Simulation summary

Formula & Space group & System & Theory & Remark & Isotropic ⁹¹Zr hyperfine coupling a [MHz] \\
\hline
ordered Hf0.5Zr0.5O2 & Pc & (Ga_{Hf} + Ta_{Hf}) complex, polar orthorhombic phase, Hf and Zr in alternate (001) planes, charge -1, spin 1/2, about C1 symmetry, nucleus: Zr with 7 O at 2.08 to 2.29 Å, 3.39 Å from the atom with the most spin & DD-PBE0 on HSE06 geometries & hardly checked against measurements for such a metal; the isotropic part is numerically unsure by about 3 MHz; the isotropic part lacks core polarization & -6.05 \\
monoclinic ZrO2 & P21/c & Ti on Zr's site next to a vacancy of O, charge 0, spin 1, on the O site with 3 Zr at a mean 2.09 Å, about C1 symmetry, nucleus: Zr with 6 O at 2.04 to 2.16 Å, 4.14 Å from the atom with the most spin & PBEsol on HSE06 geometries & hardly checked against measurements for such a metal; the isotropic part is numerically unsure by about 3 MHz; the isotropic part lacks core polarization & -21.0 \\